Simulation summary

crystal & space group & case & theory & remark & result \\
\hline
CsRb2BiF6 & R3 & - & CAM-B3LYP & without LO-TO splitting & highest zone-center phonon frequency 435 cm⁻¹ \\
MnP-type tungsten phosphide & Pnma & uniaxial strain ∥ [100]: -1% & r2SCAN meta-GGA & - & longest distance from P to its first shell of neighbours 2.781 Å; mean transverse strain 0.278 % \\
BaSrW2O8 & I-4 & - & DFT-LDA & - & formation energy -3.06 eV per atom \\
ordered CaGa$_{1.5}$Al$_{0.5}$ & Cm & - & HSE12 & - & volume 21.6 Å³ per atom \\